DFT results

Calculations on the V_Ge^{×} defect in ordered RuGe0.5Sn0.5 (P4/mmm) (32-atom supercell, referenced to the pure elements) with SevenNet-l3i5 (machine-learned potential) (remark: doubtful: it relaxed to a cell whose proportions differ from the given one's by over 8%) yield an energy of formation of 1.54 eV.
Calculations on LaSrAsS (R3m) with SCAN yield an electron effective mass of 0.36 m0.
With r2SCAN-L, we obtain for Al2Ta5TiC4 (P3m1) an electronic DOS in a window of about ±0.4 eV centered on the Fermi energy of 0.291 states/eV per atom.
Calculations on the Zn_Ni^{×} defect (11-fold site) in Zn7Ni5Zr (C2) (periodic cell with 26 atoms) with r2SCAN yield a mean outward displacement of first-shell atoms from the defect site of 0.043 angstrom and a maximum host-atom displacement of 0.134 angstrom.
With LDA, we obtain for Y3Ag2Al7 (R-3m) (remark: doubtful: it includes the strain energy of another functional's geometry) a formation energy per atom of -0.51 eV atom⁻¹.
Calculations on the V_Ba^{×} defect (9-fold site) in Fe2LaBa3O9 (P-3m1) (30-atom supercell, referenced to the pure elements) with r2SCAN+rVV10 yield an energy of formation of 8.27 eV.
With r2SCAN, we obtain for the (110) surface of Ni4Rh (I4/mmm) (film thickness 3.6 Å) an electronic DOS in a window of about ±0.2 eV centered on the Fermi energy of 1.226 states/eV per atom, a spin polarisation in the vicinity of the Fermi level of -78.10 % and a maximum spin magnetic moment on a single atom of 1.210 μB.
With r2SCAN+rVV10, we obtain for Ca substituting for Co in delafossite PdCoO2 (R-3m) (1 in 7) (remark: doubtful) an electronic DOS in a window of about ±0.4 eV centered on the Fermi energy of 0.351 states/eV per atom.